DFT results

LAK on r2SCAN geometries predicts that an O atom (bonded to 1 In, 1 Ga and 1 Zn; 3.97 Å from the defect) at an O vacancy holding two H (charge 0; as two H on metals; the missing O was bonded to 1 Ga and 2 Zn; nearest metals Ga at 1.8 Å, Zn at 2.0 Å, Zn at 2.8 Å, In at 2.9 Å and Ga at 3.7 Å) in low-density amorphous structure of InGaZnO4 at 4.75 grams per cubic centimetre (remark: such values missed their lab check; a learned potential made the glass) has a NQCC C_Q for ¹⁷O of 3.30 MHz.